{"compound": "Ge6H22N2O6P2", "space_group": "P21/c", "method": "r2SCAN+rVV10", "remark": "doubtful", "hole conductivity effective mass (directional harmonic mean) [m0]": 3.653}
{"compound": "Zn5SeTe4", "space_group": "Cm", "system": "+1% uniaxial strain along [001]", "method": "mBJ", "hole conductivity effective mass (directional harmonic mean) [m0]": 0.343}
{"compound": "MnMgTeO₆", "space_group": "P312", "system": "at 4 GPa", "method": "DFT (r2SCAN)", "remark": "not the ground state", "hole conductivity effective mass (directional harmonic mean) [m0]": 2.703, "max. atomic spin moment ms [Bohr magnetons]": 2.778}
{"compound": "B₂PAs", "space_group": "I4̄2d", "system": "under uniaxial strain of +1.6% in the [001] direction", "method": "r2SCAN+rVV10", "hole conductivity effective mass (directional harmonic mean) [m0]": 0.248, "strain-induced change in total energy [meV atom⁻¹]": 2.934, "uniaxial stress σ (positive in tension) [GPa]": 4.794}
{"compound": "silver hexachlororhenate", "space_group": "Fm3̄m", "method": "MVS", "hole conductivity effective mass (directional harmonic mean) [m0]": 1.412, "max. atomic spin moment ms [Bohr magnetons]": 2.368, "median energy of optical transitions [eV]": 7.968}
{"compound": "C₂₄H₁₂Cl₆", "space_group": "P1̄", "method": "TASK", "remark": "doubtful", "hole conductivity effective mass (directional harmonic mean) [m0]": 3.629}
{"compound": "CaS₂C₂O₆H₆", "space_group": "R3̄", "system": "in the CaS₂C₂O₆F₆ lattice", "method": "PBEsol+D3(BJ)", "remark": "doubtful", "hole conductivity effective mass (directional harmonic mean) [m0]": 5.069}
{"compound": "cubic pyrochlore calcium pyrotantalate", "system": "under uniaxial strain of +1% in the [110] direction", "method": "DFT (r2SCAN)", "hole conductivity effective mass (directional harmonic mean) [m0]": 1.742, "strain-induced change in total energy [meV atom⁻¹]": 0.978, "uniaxial stress σ (positive in tension) [GPa]": 2.652}
{"compound": "C₁₀H₄N₂S₂", "space_group": "P2₁/c", "system": "ε_biax = +3% in the (010) plane", "method": "r2SCAN+rVV10", "remark": "doubtful", "hole conductivity effective mass (directional harmonic mean) [m0]": 2.465}
{"compound": "InSH", "space_group": "Pm", "system": "-1% uniaxial strain along [001]", "method": "r2SCAN+D4", "hole conductivity effective mass (directional harmonic mean) [m0]": 2.528}
{"compound": "AlInO₃", "space_group": "R3c", "system": "ε_biax = -0.5% in the (0001) plane", "method": "DFT (r2SCAN)", "hole conductivity effective mass (directional harmonic mean) [m0]": 2.534, "strain-induced change in total energy [meV atom⁻¹]": 0.797, "mean in-plane stress (negative in compression) [GPa]": -2.530}
{"compound": "C₁₄N₂H₆SeO", "space_group": "P1", "method": "r2SCAN+D4", "remark": "doubtful", "hole conductivity effective mass (directional harmonic mean) [m0]": 0.498}
{"compound": "NiRuTi₂Sb₂", "space_group": "I4̄2d", "method": "BLYP", "hole conductivity effective mass (directional harmonic mean) [m0]": 0.756}
{"compound": "Cd3Be2S5", "space_group": "Imm2", "method": "DFT-PBEsol", "hole conductivity effective mass (directional harmonic mean) [m0]": 0.444, "shear modulus (VRH average) [GPa]": 28.65, "modulus of elasticity (Hill average) [GPa]": 75.94, "Poisson's ratio (Voigt–Reuss–Hill average)": 0.325, "aggregate compressional wave velocity VP [km/s]": 5.070}
{"compound": "C₃H₈ClNO₄", "space_group": "P2₁/c", "method": "rVV10", "remark": "doubtful", "hole conductivity effective mass (directional harmonic mean) [m0]": 5.505}
{"compound": "Na₂K₂PoSe", "space_group": "P4/nmm", "method": "TASK", "remark": "doubtful", "hole conductivity effective mass (directional harmonic mean) [m0]": 0.971}
{"compound": "AlB₄N₅", "space_group": "I4̄", "system": "under uniaxial strain of -3% in the [001] direction", "method": "TPSS", "hole conductivity effective mass (directional harmonic mean) [m0]": 0.607, "strain-induced change in total energy [meV atom⁻¹]": 9.771, "uniaxial stress σ (positive in tension) [GPa]": -14.84}
{"compound": "ScBiGa2O6", "space_group": "P-3", "method": "DFT (r2SCAN)", "hole conductivity effective mass (directional harmonic mean) [m0]": 2.733}
{"compound": "pyrochlore-type indium disilicate", "system": "at 10 GPa", "method": "SCAN+rVV10", "hole conductivity effective mass (directional harmonic mean) [m0]": 1.560}
{"compound": "Mg2ZnHgSSe3", "space_group": "Pm", "system": "at 2 GPa", "method": "LMBJ", "hole conductivity effective mass (directional harmonic mean) [m0]": 0.492}
{"compound": "Zn₅S₃Se₂", "space_group": "R3m", "system": "under uniaxial strain of -1.5% in the [0001] direction", "method": "mBJ", "hole conductivity effective mass (directional harmonic mean) [m0]": 0.571}
{"compound": "Al₃Ga₅TeSe₇", "space_group": "P3m1", "system": "at 3 GPa", "method": "rev-vdW-DF2", "remark": "doubtful: the gap is so narrow that the bands may be inverted", "hole conductivity effective mass (directional harmonic mean) [m0]": 0.272}
{"compound": "CsPbCO₃H", "space_group": "P6̄m2", "system": "at 3 GPa", "method": "DFT (LDA)", "hole conductivity effective mass (directional harmonic mean) [m0]": 0.073}
{"compound": "Ti₃SrBa₂O₉", "space_group": "Cm", "system": "under +3% shear between [001] and [100]", "method": "DFT (r2SCAN)", "remark": "doubtful", "hole conductivity effective mass (directional harmonic mean) [m0]": 1.400}
{"compound": "SnHgCd₂Te₄", "space_group": "P1", "method": "DFT (r2SCAN)", "hole conductivity effective mass (directional harmonic mean) [m0]": 0.388}
{"compound": "PdNa₂O₃", "space_group": "C2/m", "method": "DFT (r2SCAN)", "remark": "doubtful", "hole conductivity effective mass (directional harmonic mean) [m0]": 2.041}
{"compound": "Cd₂Pb₂SSe₃", "space_group": "Cm", "system": "at 3 GPa", "method": "BEEF-vdW", "hole conductivity effective mass (directional harmonic mean) [m0]": 0.468}
{"compound": "Cd₂PbSSe₂", "space_group": "Imm2", "method": "DFT-PBEsol", "remark": "doubtful", "hole conductivity effective mass (directional harmonic mean) [m0]": 0.919}
{"compound": "K₃SeO₄F", "space_group": "I4/mcm", "system": "under +1.5% shear between [100] and [001]", "method": "DFT-PBEsol", "remark": "doubtful", "hole conductivity effective mass (directional harmonic mean) [m0]": 2.943}
{"compound": "C₄H₄O₂", "space_group": "P2₁", "system": "at 1 GPa", "method": "SOGGA11", "remark": "doubtful", "hole conductivity effective mass (directional harmonic mean) [m0]": 3.356}
{"compound": "Li₄MgP₂", "space_group": "P4₂/mnm", "method": "DFT (r2SCAN)", "remark": "doubtful", "hole conductivity effective mass (directional harmonic mean) [m0]": 0.606}
{"compound": "Sb₂TeO₆", "space_group": "Cmce", "method": "DFT-PBEsol", "hole conductivity effective mass (directional harmonic mean) [m0]": 1.509, "median energy of optical transitions [eV]": 5.975}